{"formula": "amorphous InGaZnO4", "case": "O atom (bonded to 1 In, 1 Ga and 2 Zn; 3.61 Å from the defect) at interstitial H (charge +1; as a hydroxyl; nearest metals Ga at 2.4 Å, In at 2.6 Å, Ga at 2.8 Å, Ga at 2.9 Å and Zn at 3.0 Å)", "xc": "LAK on r2SCAN geometries", "remark": "such values missed their lab check; a learned potential made the glass; includes a lasting rearrangement of the glass", "¹⁷O quadrupolar coupling constant C_Q [MHz]": 2.10}